Calculated properties

r2SCAN+U run on (FexGa1−x)2O3 (x = 0.875) [R-3c], random-alloy phase finished: mean sizes of spin moments in atomic spheres (Fe) = 3.89 μB